Calculated properties

* K2Fe(CO3)(PO4) (P21/m): r2SCAN+U shifted to the HSE06 gap refractive index at long wavelengths 1.63, electronic permittivity 2.65, refractive index at 589 nm 1.66, birefringence at long wavelengths 0.105, birefringence at 589 nm 0.118, Abbe number 24
* Y3Al5 (Cmcm): r2SCAN meta-GGA reflectance (450 nm) 48 %, reflectance (550 nm) 49 %, reflectance (633 nm) 52 %, reflectance (650 nm) 53 %
* ErNiGe2 (Cmcm): r2SCAN meta-GGA electrons per atom (filled shells, Er 5d) 2.2, band centre from the Fermi level (filled shells, Er 5d) -3.06 eV, electrons per atom (filled shells, Ni 3d) 8.9, band centre from the Fermi level (filled shells, Ni 3d) -2.50 eV, electrons per atom (filled shells, Ge 4s) 1.3, band centre from the Fermi level (filled shells, Ge 4s) -9.40 eV
* LiIn2GaI4 (P2/m): r2SCAN+rVV10 distance to the next valence band 1.93 eV
* Fe6PdPt3 (P21/m): r2SCAN meta-GGA computed band gap 0.00 eV
* RhPt9Ga2 (P4/mmm): r2SCAN meta-GGA log moment slope with log volume 2.72, hydrostatic bulk modulus 246 GPa
* CsSnI2Br perovskite (P4/mmm): r2SCAN+rVV10 energy above hull 25 meV/atom, cohesive energy 2.87 eV/atom, density 4.43 g/cm³, formation energy with spin-orbit coupling -1.127 eV/atom
* Ca2AcPaP4 (P2/m): HSE06 hybrid DFT computed least direct gap 0.92 eV, computed band gap with spin-orbit coupling 0.70 eV, computed least direct gap with spin-orbit coupling 0.81 eV
* LaAl4Cm3O12 (R32): r2SCAN meta-GGA volume 10.7 Å³/atom
* PbIn2Cl4 (Pbam): r2SCAN+rVV10 field gradient Vzz (Pb) 8.11 ×10²¹ V/m², field gradient's asymmetry (Pb) 0.21, field gradient Vzz (In) -1.10 ×10²¹ V/m², field gradient's asymmetry (In) 0.06, quadrupole coupling size (In) 20.6 MHz, highest NQR line (In) 3.43 MHz
* AuOF (R-3): r2SCAN shifted to the HSE06 gap refractive index at 589 nm (across c) 2.09, refractive index at 589 nm (along c) 2.11
* Sc4Mg3Au (P4/mmm): r2SCAN meta-GGA mean Bader basin volume (Sc) 16.1 Å³, mean Bader basin volume (Mg) 25.9 Å³, mean Bader basin volume (Au) 34.3 Å³